[r2SCAN+rVV10] α-cristobalite SiO₂(101) surface with 4.9 single silanol groups per nm², loss peak (mostly the umbrella of CH3 bonded to Si) in the infrared difference spectrum (after less before, reacting groups only, field normal to the surface, 20 cm-1 line width) of the step O-SiMe3* + SiH(NMe2)3 → O-SiH(NMe2)2* + SiMe3(NMe2) (earlier: SiMe3(NMe2) binds at O-H and loses NMe2 as HNMe2), 1.6 nm² cell (remark: such values missed their lab check in r2SCAN+rVV10; the product may have lower forms): harmonic normal-mode frequency = 1270 cm-1